Calculated properties

- SiSn (Imm2), +1.2% biaxial strain in the (001) plane: PBEsol maximum first-shell bond length around tin 2.768 Å, relative change in the (001) interplanar spacing -1.084 %